Computed values

PdS$_{2}$ (space group No. 164) was studied in optB86b-vdW (remark: doubtful: it includes the strain energy of another functional's geometry), where its energy relative to the Pbca structure equals 51.61 meV/atom.

anatase TiO2 (space group I41/amd) was studied in rigid-ion Morse (force field), where its energy relative to the Pbca structure equals 6.17 meV/atom.

Within PBEsol, HfO2 (space group Pca21) is found to have an energy relative to the Pbca structure of 12.46 meV/atom.